Simulation summary

r²SCAN on HSE06 geometries run on diamond-cubic germanium, P–vacancy pair (E center), at the measured lattice, charge 0, spin 1/2, about Cs symmetry, nucleus: Ge with 4 Ge at 2.44 to 2.47 Å, 4.18 Å from the atom with the most spin, mean of 2 alike (remark: probably depends on the cell's size; sensitive to the k-mesh; rough, as it's sensitive to the k-mesh; the isotropic part lacks core polarization) finished: isotropic hyperfine coupling A_iso of the ⁷³Ge nucleus = -7.61 MHz, ⁷³Ge anisotropic hf coupling A_aniso (A∥ = A_iso + 2A_aniso) = -2.43 MHz